Calculated properties

When Ba2ULi2S5 (space group C2/m, No. 12) is calculated with PBEsol, the mean distance from the Li site to its 4 nearest neighbours is 2.425 Å.